Calculations on the Zn_Cu defect in ZrRhCuSi2 in I-4m2 (1-in-5 replacement) with r2SCAN yield a density of electronic states g(E) within roughly 0.4 eV on either side of the Fermi level of 0.394 states/eV per atom.